Calculated properties

| Formula | Space group | System | Functional | Remark | Result | lab value |
|---|---|---|---|---|---|---|
| La-Y-Ga-Zn compound LaYGa2Zn2 | P-3m1 | - | HSEsol | - | density of states within about 0.2 eV of the Fermi energy 0.405 states/eV per atom | - |
| magnesium aluminum tin oxide (MgAl2SnO6) | P-3m1 | - | SOGGA11 | doubtful | mean electronic dielectric constant ε_∞ 3.365; direction-averaged n(0) 1.834 | - |
| PdSbAs | Pmn21 | (001) in-plane biaxial strain of +0.8% | DFT (PBEsol) | - | calculated band gap E_g 0.00 eV | - |
| La4Pd2Zn2BC | I4/mmm | +1.2% strain applied along the [100] axis | DFT (PBEsol) | - | min. optical phonon freq. at Γ (imag. as negative) -28.20 cm⁻¹ | - |
| Ag2GeSeTe2 | Cmc21 | - | r2SCAN meta-GGA | - | min. optical phonon freq. at Γ (imag. as negative) 21.42 cm⁻¹; direction-averaged lattice contribution to the thermal conductivity at 300 K 0.569 W/m·K; isotopically pure lattice thermal conductivity κ_pure at 300 K, averaged over x, y and z 0.572 W/m·K | - |
| AgMgAsS4 | I-4 | - | AM05 | - | V/N 22.2 Å^3/atom | - |
| MgSc2GeO6 | P-3m1 | (0001) in-plane biaxial strain of +0.8% | r2SCAN meta-GGA | doubtful: differences from other cells or methods may come from unequal k-meshes, smearings or other settings; without LO-TO splitting | top zone-centre optical mode 787 cm⁻¹ | - |
| CaSi2Al2 | P4/nmm | - | HSE06 hybrid DFT | - | calculated band gap E_g 0.00 eV | CaSi2Al2 (CaSi2Al2 type, P-3m1): band gap = 0 eV (a metal, no gap) |
| NbPd2P2 | P-3m1 | - | HSE06 hybrid DFT | doubtful: it includes the strain energy of another functional's geometry | heat of formation -0.66 eV/atom | - |
| MgPd5As | P4/mmm | - | PBEsol+SOC | doubtful: it includes the strain energy of another functional's geometry | heat of formation -0.51 eV/atom | - |
| V-Co-Ga compound VCoGa2 | P4/mmm | - | DFT (PBEsol) | - | elastic stiffness coefficient c13 158.5 GPa; elastic stiffness coefficient c33 208.8 GPa; elastic stiffness coefficient c44 128.4 GPa; Hill-averaged Poisson ratio 0.310; v_L (polycrystal) 5.853 km/s; v_t (polycrystal) 3.072 km/s | - |
| B27 titanium monosilicide | - | (001) biaxial strain, ε_∥ = +1%, ε_⊥ = 0 | DFT-LDA | - | density of states within about 0.2 eV of the Fermi energy 0.321 states/eV per atom | - |
| cadmium mercury selenide (Cd2HgSe3) | Cc | (001) in-plane biaxial strain of -0.75% | r2SCAN meta-GGA | - | total energy per atom referenced to zero strain 0.844 meV atom⁻¹; direction-averaged in-plane stress σ_ip (positive for tension) -0.626 GPa | - |
| Y-Sc-Al compound YSc5Al4 | P4/mmm | - | DFT (PBEsol) | - | heat of formation -0.37 eV/atom | - |
| Ba-Ag-Ga compound BaAg2Ga | R-3m | - | HSE06 hybrid DFT | without LO-TO splitting | top zone-centre optical mode 156 cm⁻¹ | - |
| cadmium lanthanum oxide (CdLa3O) | Pm-3m | +1% strain applied along the [110] axis | OFR2 | doubtful | density of states within about 0.2 eV of the Fermi energy 0.659 states/eV per atom | - |